First-principles data

Within DFT-HSE06, C15H11Br2N3Zn (space group C2/c, monoclinic) is found to have a calculated energy gap of 3.62 eV.
AuCuPdLa (space group R3m, rhombohedral) was studied in DFT-r2SCAN, where its electronic density of states N(EF) with SO coupling equals 0.37 per eV per atom.
Within DFT-r2SCAN, SnFe4P12 (space group Im-3, cubic) is found to have a net spin moment of 0.00 μB per atom.
Within r2SCAN+rVV10, C13H20O3 (space group P-1, triclinic) is found to have a nearest-neighbour H–O distance of 0.98 angstrom, a nearest-neighbour C–H distance of 1.09 angstrom, a nearest-neighbour C–O distance of 1.22 angstrom and a C–C nearest-neighbor distance of 1.50 angstrom.
NiP3O9 (space group Pccn) was studied in r2SCAN+U, where its principal component of the electric field gradient at the nickel site equals -6.46 ×10²¹ V/m², its nickel electric field gradient (EFG) asymmetry parameter equals 0.41, its Ni NQCC (absolute value) equals 25.3 MHz and its position of the highest-frequency peak in the nickel NQR spectrum equals 13.0 MHz.
Ir2PuSi2 (space group P4/nmm, tetragonal) was studied in DFT-r2SCAN, where its Pu 6d partial density of states at the Fermi level per eV per Pu atom equals 0.52, its Pu 5f partial density of states at the Fermi level per eV per Pu atom equals 2.12, its Ir 5d partial density of states at the Fermi level per eV per Ir atom equals 0.30 and its Si 3p partial density of states at the Fermi level per eV per Si atom equals 0.25.
Within DFT-r2SCAN, GaAu2Mg3 (space group P4/mmm, tetragonal) is found to have a D(EF) of 0.26 per eV per atom.
InNbCo2 (space group Fm-3m, cubic) was studied in DFT-r2SCAN, where its spectral reflectance R(λ) at 450 nm equals 63 %, its spectral reflectance R(λ) at 550 nm equals 63 %, its spectral reflectance R(λ) at 633 nm equals 62 % and its spectral reflectance R(λ) at 650 nm equals 61 %.
Within DFT-r2SCAN, ScMnNiSi2 (space group I-4m2) is found to have a principal component of the electric field gradient at the scandium site of 0.27 ×10²¹ V/m², a scandium electric field gradient (EFG) asymmetry parameter of 0.03, a Sc NQCC (absolute value) of 1.46 MHz, a position of the highest-frequency peak in the scandium NQR spectrum of 0.312 MHz, a principal component of the electric field gradient at the manganese site of -0.82 ×10²¹ V/m² and a manganese electric field gradient (EFG) asymmetry parameter of 0.19.
Within DFT-r2SCAN, Ga8Ni4Mg (space group I4/mmm, tetragonal) is found to have a Ni 3d partial density of states at the Fermi level per eV per Ni atom of 0.46, a Ga 4s partial density of states at the Fermi level per eV per Ga atom of 0.072 and a Ga 4p partial density of states at the Fermi level per eV per Ga atom of 0.26.
Within r2SCAN+rVV10, C10H9CdNO8 (space group P-1, triclinic) is found to have an electron m* at 12° relative to the c axis of 9.5 m0 and an effective mass of electrons at an angle of 11° to the crystallographic a axis of 19 m0.
IrKRb2O6 (space group Fm-3m, cubic) was studied in DFT-r2SCAN, where its electron density-of-states effective mass equals 3.0 m0, its effective density of states at the conduction band edge at 300 K equals 1.3e+20 cm⁻³, its energy difference between the first and second conduction bands equals 0.44 eV, its hole effective mass equals 6.3 m0, its effective hole mass for density of states calculations equals 18 m0 and its NV (300 K) equals 1.8e+21 cm⁻³.
Mg3Zn4Ga4 (space group Immm) was studied in DFT-r2SCAN, where its imaginary part of the interband dielectric function at 3 eV equals 17 and its imaginary part of the interband dielectric function at 5 eV equals 2.9.
Within r2SCAN+U+rVV10 shifted to the HSE06 gap, MnNaK2Br5 (space group Cmc21, orthorhombic) is found to have a long-wavelength refractive index of 1.74, a high-frequency dielectric constant of 3.04, an index of refraction at 589 nm of 1.78, a birefringence Δn at long wavelengths of 0.020, a double refraction for 589 nm light of 0.023 and an Abbe no. of 33.
Within DFT-r2SCAN, YAcC3N6 (space group R3, rhombohedral) is found to have a ΔE(VB1–VB2) of 0.02 eV.
Rh2NiSc (space group P4/mmm, tetragonal) was studied in DFT-r2SCAN, where its relative change in magnetic moment per unit volumetric strain, (dM/M)/(dV/V) equals 11.1 and its modulus of hydrostatic compression equals 182 GPa.